First-principles data

| Crystal | System | Functional | Remark | Result |
|---|---|---|---|---|
| gas-phase ligand-exchange reaction Ga(CH₃)₃ + AlH(CH₃)₂ → GaH(CH₃)₂ + Al(CH₃)₃ | - | PW6B95-D3(BJ)//ωB97X-D3(BJ) | not checked against measurements | ΔH_rxn at 298 K -11.7 kJ mol⁻¹ |
| the gas-phase reaction cyclo[C(CH3)(SiH3)CHCHCHCH] → cyclo[C(SiH3)CHCHCHCH] + CH3 | - | r2SCAN-D4//PBE0-D3(BJ) | not checked against measurements | enthalpy of reaction at 298 K 269.5 kJ mol⁻¹ |
| gas-phase reaction Al(CH2CHCH2)(C2H5)2 → Al(C2H5)2 + CH2CHCH2 | - | rev-vdW-DF2//PBE0-D3(BJ) | not checked against measurements | enthalpy of reaction at 298 K 270.0 kJ mol⁻¹ |
| gas-phase ligand exchange Pt(CH3)2(cod) + AlH3 → PtH(CH3)(cod) + AlH2(CH3) | cod: 1,5-cyclooctadiene | PBE0-D3(BJ)//ωB97X-D3(BJ) | not checked against measurements | ΔH_rxn at 298 K -40.8 kJ mol⁻¹ |
| the gas-phase reaction Hf(MeCp)2Me(OMe) + HF → Hf(MeCp)2MeF + MeOH | - | CCSD(T)//PBE0-D3(BJ) | not checked against measurements | enthalpy of reaction at 298 K -44.1 kJ mol⁻¹ |
| homogeneous gas-phase silylation step RuOF₄ + Si₂H₆ → RuO(SiH₃)F₃ + SiH₃F | - | PBE0-D3(BJ)//ωB97X-D3(BJ) | not checked against measurements; a species has a lower, rearranged form | ΔH_rxn at 298 K -215.8 kJ mol⁻¹ |
| the gas-phase reaction cyclo[CH2CH2CH2CH2CHCH] → cyclo[CH2CH2CHCH2CHCH] + H | - | r2SCAN+rVV10//PBE0-D3(BJ) | not checked against measurements | enthalpy of reaction at 298 K 387.0 kJ mol⁻¹ |
| the gas-phase reaction InCl2(NHEt) → InCl2(NH2) + C2H4 | - | r2SCAN-D4//PBE0-D3(BJ) | not checked against measurements | enthalpy of reaction at 298 K 70.4 kJ mol⁻¹ |
| gas-phase reaction Sb(tBu)3 → SbH(tBu)2 + Me2C=CH2 | - | r2SCAN-D4//PBE0-D3(BJ) | not checked against measurements | enthalpy of reaction at 298 K 64.4 kJ mol⁻¹ |
| gas-phase reaction MoO2Br2 + Si(OH)(OSiH3)3 → MoO2(OSi(OSiH3)3)Br + HBr | second reactant: a molecular model of a lone silanol; surface modeled: silica | PBE0-D3(BJ)//ωB97X-D3(BJ) | not checked against measurements | ΔH_rxn at 298 K 6.6 kJ mol⁻¹ |
| gas-phase reaction SnH3(OSiMe3) → SnH2 + SiMe3(OH) | - | ωB97M-V//PBE0-D3(BJ) | not checked against measurements | enthalpy of reaction at 298 K 108.9 kJ mol⁻¹; Gibbs free energy of reaction at 298 K and 1 bar 65 kJ mol⁻¹; Gibbs free energy of reaction at 500 K and 1 bar 33 kJ mol⁻¹; Gibbs free energy of reaction at 700 K and 1 bar 1 kJ mol⁻¹ |
| gas-phase reaction (CH3)3CNH2 → CH3C(CH3)CH3 + NH2 | - | optB88-vdW//PBE0-D3(BJ) | not checked against measurements | enthalpy of reaction at 298 K 336.9 kJ mol⁻¹ |